compound & system & theory & result \\
\hline
gaseous Al(SMe)3 & - & PBE0-D3(BJ) & distance from the central Al to the ligand S atom 2.173 Å; q$_{IAO}$ of the central Al 0.71 e; central-atom Al charge from Bader charge analysis 2.25 e \\
gaseous Al(SH)2 & name: bis(sulfanyl)aluminium & ωB97X-D3(BJ) & Al–S interatomic distance (central atom to ligand) 2.188 Å; angle between two Al–S bonds 114 deg \\